Simulation summary

At the DFT (r2SCAN) level, copper zinc silicon selenide (I-42m) (at 600 K) shows an intragrain lattice thermal conductivity along a for a grain size of 100 nm of 1.6 W/m·K, a κL ∥ b (within one 100 nm grain) of 1.6 W/m·K and an intragranular κ_lat along the c axis (grain size 100 nm) of 1.3 W/m·K.